## Ti2SSe3, sheet
LDA results
remark: doubtful
vacuum work function: 5.59 eV

## tantalum(IV) sulfide (TaS2), isolated sheet, under an in-plane biaxial strain of -0.75%
PBE results
vacuum work function: 5.95 eV

## Sb2TaNbS8, isolated sheet, under an in-plane biaxial strain of +1%
r2SCAN results
vacuum work function: 5.62 eV

## tantalum niobium molybdenum selenide TaNbMo2Se8, isolated sheet, uniaxial strain of +1.5% in the sheet plane, transverse to the shortest primitive vector, no Poisson relaxation
LDA results
vacuum work function: 5.74 eV

## NbTe2, sheet
WC results
vacuum work function: 5.15 eV

## Ti2STe2Se, isolated sheet, under an in-plane biaxial strain of +0.5%
LDA results
vacuum work function: 5.25 eV

## WTaS2Te2, isolated sheet
PBEsol results
remark: doubtful
vacuum work function: 4.80 eV

## MoSnS2Se2, isolated sheet
LDA results
vacuum work function: 5.55 eV

## tantalum tungsten selenide TaWSe4, isolated sheet
r2SCAN results
vacuum work function: 5.43 eV

## TaInPCl, isolated sheet, under an in-plane biaxial strain of -1.5%
PBE results
vacuum work function: 4.19 eV

## hafnium niobium selenide HfNbSe4, isolated sheet, uniaxial strain ε_yy = +0.5%, y in-plane and ⊥ shortest lattice vector
PBEsol results
vacuum work function: 5.01 eV

## WSe2, sheet, on the lattice of TiSe2
HSE06 results
remark: doubtful: this k-mesh is coarse for a metal
vacuum work function: 4.50 eV

## SnZrS2Te2, sheet, +1.5% biaxial strain in its plane
r2SCAN results
remark: doubtful
vacuum work function: 5.31 eV

## NbTeSe, isolated sheet
r2SCAN results
vacuum work function: 5.32 eV

## Mn2P2S3Te3, sheet, +1% biaxial strain in its plane
PBE results
remark: doubtful
vacuum work function: 4.89 eV

## cadmium bismuth iodide Cd2BiI, isolated sheet
PBE results
remark: doubtful
vacuum work function: 3.88 eV